Calculated properties

formula	case	functional	remark	¹¹⁵In NQCC (C_Q) [MHz]	asymmetry parameter of the nuclear quadrupole interaction
amorphous In2O3	In atom (neighbours O at 2.12, 2.12, 2.14, 2.20, 2.25 and 2.38 Å; nearest metal In at 3.32 Å; 2.42 Å from the defect) at interstitial H (charge +1; as a hydroxyl; nearest metals In at 2.4 Å, In at 2.6 Å, In at 2.7 Å, In at 2.9 Å and In at 3.0 Å)	HSE06 on r2SCAN geometries	such values missed their lab check, which had only other elements; a learned potential made the glass	181	0.54